{"formula": "2×1-reconstructed Si(100) with both atoms of each dimer terminated by one Cl apiece", "case": "reaction B2H6 → B2H5* + H* (opening one of the surface's Si-Si bonds), lateral cell area: 1.18 nm²", "xc": "r²SCAN+rVV10", "remark": "this method missed its lab check on barriers", "activation barrier (from the adsorbed state) [eV]": 2.62, "transition-state energy (relative to the separated reactants) [eV]": 2.43}
{"formula": "single-silanol-terminated (101) surface of α-cristobalite SiO₂ with a hydroxyl density of 4.9 nm⁻²", "case": "etch step (*O)3Si(SH) + H2O(g) → (*O)2Si(OH)(SH) + *OH (H2O breaking the Si-O back bond), periodic slab with a lateral area of 1.63 nm²", "xc": "r²SCAN+rVV10", "remark": "this method missed its lab check on barriers", "activation barrier (from the adsorbed state) [eV]": 1.78, "transition-state energy (relative to the separated reactants) [eV]": 1.18, "reverse barrier [eV]": 0.36}